Simulation summary

Formula & Case & Functional & Remark & Thermochemical threshold energy at 0 K [eV] \\
\hline
the gas-phase dissociative electron attachment e⁻ + NiOBr → NiBr⁻ + O & - & CCSD(T)//ωB97X-D3(BJ) & not checked against measurements; a ground state's spin is unsure & 2.11 \\
the gas-phase dissociative electron attachment e⁻ + TaCl2 → TaCl + Cl⁻ & - & PBE0-D3(BJ)//ωB97X-D3(BJ) & not checked against measurements; includes a large, rough spin-orbit shift; a ground state's spin is unsure & 1.76 \\
the gas-phase dissociative ionization e⁻ + MoO2(OMe)2 → MoO2(OMe) + OCH3⁺ (rearranged) + 2 e⁻ & - & CCSD(T)//ωB97X-D3(BJ) & not checked against measurements; some of this molecule's thresholds have a large triples correction & 11.35 \\
H-loss channel forming CHCN⁻ in DEA to gaseous CH$_2$CN & parent molecule: cyanomethyl radical & B2GP-PLYP-D3(BJ)//ωB97X-D3(BJ) & not checked against measurements & 2.43 \\
gas-phase dissociative ionization e⁻ + Ir(Me-amd)(C2H4)2 → Ir(C2H4)2 + Me-amd⁺ (rearranged) + 2 e⁻ & Me-amd: N,N'-dimethylacetamidinato & r2SCAN-D4//ωB97X-D3(BJ) & not checked against measurements & 11.64 \\
gas-phase dissociative electron attachment e⁻ + GeCl3(OSiMe3) → GeCl3 + OSiMe3⁻ & - & r2SCAN-D4//ωB97X-D3(BJ) & not checked against measurements & 1.37 \\
dissociative electron attachment to gas-phase RhCl2Br yielding RhCl2⁻ + Br & - & r2SCAN-D4//ωB97X-D3(BJ) & not checked against measurements; a ground state's spin is unsure & -1.29 \\
gas-phase EI fragmentation pathway PFBr$_2$ + e⁻ → PBr$_2$ + F⁺ + 2e⁻ & - & B2GP-PLYP-D3(BJ)//ωB97X-D3(BJ) & not checked against measurements & 22.16 \\
gas-phase ion-pair dissociation e⁻ + AlCl3(OH2) → AlCl2(OH2)⁺ + Cl⁻ + e⁻ & - & B2GP-PLYP-D3(BJ)//ωB97X-D3(BJ) & not checked against measurements & 7.95 \\
e + LuH → Lu+ + H- + e (ion-pair production, gas phase) & - & B2GP-PLYP-D3(BJ)//ωB97X-D3(BJ) & not checked against measurements & 7.71 \\
the gas-phase dissociative ionization e⁻ + Si(NH2)(OMe)3 → Si(NH2)(OMe)2 + OCH3⁺ (rearranged) + 2 e⁻ & - & B2GP-PLYP-D3(BJ)//ωB97X-D3(BJ) & not checked against measurements & 12.44 \\
gas-phase ion-pair formation e⁻ + GaMe2(OSiMe3) → GaMe2⁺ + OSiMe3⁻ + e⁻ & - & PBE0-D3(BJ)//ωB97X-D3(BJ) & not checked against measurements & 7.84 \\
the gas-phase dissociative ionization e⁻ + CF3CF2CHF2 → CHF2CF2⁺ + CF3 + 2 e⁻ & parent molecule: 1,1,1,2,2,3,3-heptafluoropropane & PBE0-D3(BJ)//ωB97X-D3(BJ) & - & 12.68 \\
gas-phase ion-pair process e⁻ + MgF(OH) → MgF⁺ + OH⁻ + e⁻ & - & PBE0-D3(BJ)//ωB97X-D3(BJ) & not checked against measurements & 10.77 \\
gas-phase dissociative electron attachment e⁻ + Rh(MeCp)(CO) → Rh(CO) + MeCp⁻ & - & B2GP-PLYP-D3(BJ)//ωB97X-D3(BJ) & not checked against measurements; a ground state's spin is unsure & 1.57 \\
electron attachment to an isolated Mg(SiH$_3$)$_2$ molecule with dissociation into neutral Mg(SiH$_3$) and the SiH$_3$⁻ anion & - & B2GP-PLYP-D3(BJ)//ωB97X-D3(BJ) & not checked against measurements & 1.19 \\